First-principles data

## Se4TiZr in P2/m, #10, Ti-site Ru, site fraction 1/4
DFT-r2SCAN results
DOS near E_F (about ±0.4 eV): 0.297 states/eV per atom
spin polarisation of the electronic states near the Fermi level: -22.93 %
net spin magnetic moment per cell: 1.31 μ_B
highest spin moment of any atom: 0.873 μ_B

## YFe4As2 in P42/mnm
DFT-PBEsol results
DOS near E_F (about ±0.4 eV): 1.058 states/eV per atom
spin polarisation of the electronic states near the Fermi level: -11.64 %
G_VRH: 83.55 GPa
Young's modulus E in the Hill approximation: 216.8 GPa
elastic tensor component C11: 272.4 GPa
elastic tensor component C12: 145.6 GPa